YPdZnGe2 (I-4m2), Si substituting for Ge, 1 in 10 | DFT-HSE06 | electronic DOS in a window of about ±0.4 eV centered on the Fermi energy 0.177 states/eV per atom
LaAu₂ZnGa₂ (P-3m1), (11-20) facet, 4.4 Å film | DFT-HSE06 | computed band gap 0.00 eV
luzonite (Cu₃AsS₄), Au incorporated on the Cu sublattice (site 1 of 2), 1 in 12 | BEEF-vdW (remark: doubtful: it includes the strain energy of another functional's geometry) | substitution energy 0.99 eV
Cr₂₃C₆ (Fm-3m), Pb incorporated on the Cr sublattice (4-fold site), 1 in 23 | HSE12s (remark: doubtful: the cell isn't fully relaxed) | electronic DOS in a window of about ±0.4 eV centered on the Fermi energy 0.561 states/eV per atom
GeSbSe (C2/m), sheet, 2 layers | HSE06+D3 | ionization potential 4.97 eV
Pd₆AuCu₂Sn₃ (Pmmm) | optB88-vdW | electronic DOS in a window of about ±0.4 eV centered on the Fermi energy 0.435 states/eV per atom
Ba₂TiSnO₆ (Fm-3m) | DFT-HSE06 | density 6.725 g/cc | ⟨dNN⟩ 2.162 Å | unit-cell parameter a 8.096 Å | avg. distance from Ti to its 6 NNs 1.974 Å | avg. distance from Sn to its 6 NNs 2.074 Å
Y₆SnP₂S₃ (P-1), neutral S on the P site, 36-atom cell, from the pure elements | optPBE-vdW (remark: doubtful: it includes the strain energy of another functional's geometry) | ΔEf -0.80 eV
WRuCu₂Al₆ (Amm2), (010) facet, 6.4 Å film | SOGGA | workfunction 4.55 eV
BaAg₂HfSe₄ (I222), (001) facet, 12.8 Å film | SCAN | ionization potential 5.23 eV
Ta4Cr (I4/m) | r2SCAN+rVV10 | average volume per atom 16.6 Å^3/atom
ordered CdSe₀.₅Te₀.₅ (Pmc2₁) | DFT-r2SCAN | average volume per atom 32.0 Å^3/atom